DFT results

We ran LDA on HfZr2Se3S3 (space group P1) (remark: doubtful: it includes the strain energy of another functional's geometry) and found that its energy of mixing from HfZr2Se6 and HfZr2S6 in the P-31m structure is 1.185 meV/atom.